First-principles data

r2SCAN gives In3As2Sb (I-4m2) a length of lattice vector a of 4.439 Å, a lattice constant c of 18.70 Å, a density ρ of 5.553 g/cm3 and a ⟨dNN⟩ of 2.692 Å.
r2SCAN predicts that GeSnN2 (R-3m, no. 166) (at 5 gigapascals) has a length of lattice vector a of 3.262 Å, a lattice constant c of 16.36 Å, a density ρ of 7.250 g/cm3, a ⟨dNN⟩ of 2.278 Å, a shortest center-to-vertex distance in the N coordination polyhedron of 2.226 Å and a maximum first-shell bond length around nitrogen of 2.433 Å.
PBE predicts that CuPt-ordered InGaSb2 (R3m, no. 160) (-1.2% strain applied along the [0001] axis) has a mean strain normal to the load axis of 0.280 %.
PBE gives GeSi5 (P2/m) a CBM effective mass of 0.27 m_0.
PBEsol predicts that rutile MnF2 (P42/mnm, no. 136) (remark: not the ground state; doubtful) has a frequency of the lowest Γ-point optical mode (negative values denote imaginary frequencies) of 72.14 1/cm.
PBE predicts that AlScO3 (P3m1, no. 156) (remark: doubtful: it includes the strain energy of another functional's geometry) has an E_form of -3.08 eV atom⁻¹.
MACE-MPA-0 (machine-learned potential) gives LuScTa2O8 (P2, no. 3) (remark: without LO-TO splitting) a highest Γ-point phonon frequency of 796 1/cm.
PBE gives InSc3O6 (Cm, no. 8) a cell volume per atom of 13.7 Å³/atom.
PET-OMat-S (machine-learned potential) predicts that MoNb7N8 (P2/m, no. 10) has a cell volume per atom of 11.0 Å³/atom.
rev-vdW-DF2 gives Ge2As2Te5 (P-3m1) (+4.5% biaxial strain in the (0001) plane) a strain energy of 27.21 meV/atom and a ⟨σ∥⟩ (tension positive) of 3.324 GPa.
PBE predicts that CrFeHfGe2 (Pbcm, no. 57) has a length of lattice vector a of 7.715 Å, a cell length b of 7.273 Å and a lattice constant c of 5.134 Å.
MACE-MPA-0 (machine-learned potential) gives In5AlPSb5 (Cm, no. 8) a bulk elastic modulus of 44 GPa.